Computed values

a constant relaxation time in r²SCAN with spin-orbit coupling predicts that monoclinic HfTeS (P2/m) (temperature: 600, doping: 20) has a Seebeck coefficient at 600 K and an electron concentration of 10²⁰ cm⁻³ in the constant relaxation time approximation of -17 uV/K and a p-type Seebeck coefficient S (CRTA, p = 10²⁰ cm⁻³, T = 600 K) of 13 uV/K.